Computed values

gallium dangling bond back-bonded to three N atoms with an O atom added, near the interface of SiO2 on the polar faces of Al0.25Ga0.75N, interface 1: metal-face Al0.25Ga0.75N(0001)/SiO2, 0.6 Å into Al0.25Ga0.75N by HSE06 (remark: one site in one model; the site was built around H, so may be tight; a lower structure may be missing; the passivant doesn't stay bonded at the defect; the defect moves or rebonds away from this site; not checked against measurements) → binding energy (positive if bound) relative to a free O atom (charge +1 before and after) 2.54 eV, binding energy (positive if bound) relative to a free O atom (Fermi level at the VBM of Al0.25Ga0.75N) 2.54 eV
SiO2/GaN(1-100), N atom (bonded to 1 Si at 1.78 Å and 3 Ga at 1.88 to 1.96 Å; 1.9 Å from the defect's centre; 0.9 Å into the GaN from the interface) at a Ga dangling bond (backed by three N) (charge +1; 1.0 Å into the GaN from the interface) in a stack by PBEsol ΔSCF on HSE06 geometries (remark: atoms' shifts narrowly missed their lab check; one small model of the interface) → core-level N 1s binding-energy shift (relative to the same atom without the defect) 0.99 eV, initial-state part of the N 1s shift (relative to the same atom without the defect) 1.08 eV, final-state (screening) part of the N 1s shift (relative to the same atom without the defect) -0.09 eV
the aqueous cleavage of the Sn-O bond of Sn(OH)3-OSn(OH)2CH3 (a cluster model of a tin-oxo resist) by OH⁻, 3 further explicit waters, etchant at 1 mol/L, hydrolysis by PBE0-D3(BJ)/SMD//B3LYP-D4 (remark: this method missed its lab check; the metal has fewer neighbors than in many solids, so may react far more easily than its film; the metal may hold too few waters; ωB97M-V's barriers on metals are below measured ones; forms with a further bridge, which can be much lower, were left out) → Gibbs energy barrier at 25 °C (largest rise from the reactants or any minimum reached first) 32.9 kJ/mol, log10 of the Eyring rate per bond in s⁻¹ (25 °C, 1 mol/L of etchant) 7.0
amorphous In-Zn oxide (In:Zn = 2:1), O atom (neighbours In at 2.08 Å (which has 6 O), In at 2.08 Å (6 O), In at 2.15 Å (6 O); 3.44 Å from the defect) at an O vacancy holding one H (charge +1; as H on metal; the missing O was bonded to 3 In; nearest metals In at 2.0 Å, In at 2.3 Å, In at 3.4 Å, In at 3.6 Å and In at 3.8 Å) by r2SCAN (remark: not checked against measurements; a learned potential made the glass; without the cell's charged background, about 0.2 eV higher per unit of positive charge; with the core hole its sign may differ) → initial-state O 1s binding-energy shift (relative to its element's mean in the defect-free film) -0.47 eV, initial-state O 1s binding-energy shift (relative to the same atom without the defect) -0.16 eV
wurtzite ZnO doped with Li on 4.17% of cation sites and charge-compensated by vacancies on 2.08% of the O sites, fully relaxed, single Zn46Li2O47 SQS, single domain by r2SCAN (remark: not checked against measurements) → elastic constant C11 194 GPa, elastic constant C12 118 GPa, elastic constant C13 103 GPa, elastic constant C33 200 GPa, elastic constant C44 35 GPa
amorphous ternary oxide containing indium and zinc in a mole ratio of 1 to 2, H atom (neighbours Zn at 1.75 Å (which has 3 O), Zn at 1.80 Å (3 O), In at 2.10 Å (5 O); nearest O at 2.67 and 2.69 Å) at an O vacancy holding two H (charge 0; as two H on metals; the missing O was bonded to 1 In and 3 Zn; nearest metals Zn at 1.9 Å, Zn at 2.0 Å, In at 2.1 Å, Zn at 2.7 Å and Zn at 2.9 Å) by LAK on r2SCAN geometries (remark: such values missed their lab check, which had only other elements; a learned potential made the glass) → quadrupole coupling C_Q of ²H -0.038 MHz, field-gradient asymmetry η 0.71
bimolecular gas-phase exchange RuOF4 + SiCl4 → RuOClF3 + SiCl3F by ωB97X-D3(BJ) → Ru-F distance (reacting bond in the first reactant) 1.83 Å, Ru-F Mayer bond order (reacting bond in the first reactant) 0.83, Hirshfeld charge on the Ru in the first reactant 1.00 e, Si-Cl distance (reacting bond in the second reactant) 2.02 Å, Si-Cl Mayer bond order (reacting bond in the second reactant) 1.25, Hirshfeld charge on the Si in the second reactant 0.34 e
bare (010) surface of NiSi (space group Pnma, b < a and b < c), Si atom (bonded to 2 H and 2 N, and to 2 Ni of the surface) of intact adsorbed SiH2(NHtBu)2, θ = 0.44 nm⁻² by RPBE ΔSCF on r2SCAN+rVV10 geometries (remark: its lab check passed, but had no case like this; the thin slab distorts; the surface is metastable, as it has a lower form) → core-level Si 2p3/2 binding energy (from the Fermi level, calibrated to one measured line) 101.18 eV, core-level Si 2p3/2 binding-energy shift (relative to the substrate's own line) 1.50 eV
adsorbate-free Ni(111) surface, ordered monolayer of the phosphonic acid C11H23O3P (R-PO(OH)2 → RPO3H* + ½ H2, R = undec-10-enyl), coverage 3.21 molecules nm⁻², 1 per surface cell by optB88-vdW on rev-vdW-DF2 geometries (remark: not checked against measurements; noisy by about 0.05 eV) → work function of the uncoated surface 5.39 eV
amorphous Ga-Zn oxide (Ga:Zn = 5:1), Zn atom (bonded to 4 O; 2.46 Å from the defect) at interstitial H (charge -1; as H on metal; nearest metals Zn at 1.7 Å, Ga at 1.7 Å, Zn at 2.5 Å, Ga at 2.9 Å and Ga at 3.1 Å) by LAK on r2SCAN geometries (remark: such values missed their lab check; a learned potential made the glass; usually not the lowest form at this charge) → quadrupole coupling C_Q of ⁶⁷Zn 17.0 MHz
the gas-phase protolysis NbF5 + HBr → NbBrF4 + HF by CCSD(T)//ωB97X-D3(BJ) (remark: the same calculation in ωB97M-V missed its lab check on activation energies; the saddle lies below the separated products; its basis overbinds saddles with such heavy atoms, so the barrier is probably too low) → activation enthalpy at 298 K (from separated reactants, singlet path) 26.0 kJ/mol
amorphous ternary oxide containing gallium and zinc in a mole ratio of 2 to 1, O atom (bonded to 1 Ga and 2 Zn; 3.06 Å from the defect) at an O vacancy holding one H (charge +1; as H on metal; the missing O was bonded to 2 Ga and 1 Zn; nearest metals Ga at 1.9 Å, Zn at 2.0 Å, Ga at 2.5 Å, Ga at 2.5 Å and Zn at 3.5 Å) by r2SCAN (remark: not checked against measurements; a learned potential made the glass; includes a lasting rearrangement of the glass; without the cell's charged background, about 0.2 eV higher per unit of positive charge; with the core hole its sign may differ) → initial-state O 1s binding-energy shift (relative to its element's mean in the defect-free film) -0.33 eV, initial-state O 1s binding-energy shift (relative to the same atom without the defect) 0.29 eV
amorphous In-Ga oxide (In:Ga = 1:2), O atom (bonded to 3 In and 1 Ga; 3.10 Å from the defect) at an O vacancy (charge 0; the missing O was bonded to 2 In and 2 Ga; nearest metals In at 1.8 Å, Ga at 2.1 Å, Ga at 2.1 Å, In at 2.6 Å and Ga at 3.3 Å) by LAK on r2SCAN geometries (remark: such values missed their lab check; a learned potential made the glass) → quadrupole coupling C_Q of ¹⁷O -2.92 MHz
Cl-substituted 2H-MoSe2 (P63/mmc, 1.56% of Se replaced, N_Cl = 5.0×10²⁰ cm⁻³), bulk, supercell with neutral dopants, fixed undoped r2SCAN+rVV10 lattice, Wyckoff site symmetry 3m, spin-orbit coupling omitted by r2SCAN on r2SCAN+rVV10 geometries (remark: not checked against measurements; another form is close in energy, and other methods may prefer it) → spectral weight kept by the unfolded band (at the Fermi surface) 62 %, share of the band on Cl (at the Fermi surface) 2.9 %, share of the band on the replaced atom before doping (at the Fermi surface) 0.3 %
α-quartz SiO2(0001) with 9.7 F per nm², etch step (*O)SiF3 + H(g) → *O• + SiHF3(g) (H• breaking the last Si-O back bond, from the Si side; once the site has reacted with 1 HF), 1.44 nm² cell by transition-state theory on r2SCAN+rVV10 (remark: this method missed its lab check on barriers; a lower path may exist; semilocal DFT tends to lower or remove radicals' barriers) → log10 of the rate of crossing the barrier in s⁻¹ (from the gas at 1 Torr, per free site, 25 °C) -31.0, log10 of the rate of crossing the barrier in s⁻¹ (from the gas at 1 Torr, per free site, 250 °C) -15.5, log10 of the rate of crossing the barrier in s⁻¹ (from the gas at 1 Torr, per free site, 600 °C) -7.3
4H-SiC (P63mc) with a substitutional Cd concentration of 3.0×10²¹/cm³ (6.25% of Si lattice sites), periodic neutral impurity centers of 3m symmetry, hexagonal site with a first shell of 4 C, pristine r2SCAN lattice vectors, non-SOC calculation by LAK on r2SCAN geometries (remark: not checked against measurements; another form is close in energy, and other methods may prefer it; the valence band edge is ill-defined) → calculated mean energy of the second-lowest minority-spin impurity band in the gap (above the valence band edge) 0.93 eV, calculated bottom of the second-lowest minority-spin impurity band in the gap (above the valence band edge) 0.39 eV, calculated top of the second-lowest minority-spin impurity band in the gap (above the valence band edge) 1.27 eV, filling of the second-lowest minority-spin impurity band in the gap 5 %, share on Cd of the second-lowest minority-spin impurity band in the gap 22 %, share on Cd's neighbors of the second-lowest minority-spin impurity band in the gap 58 %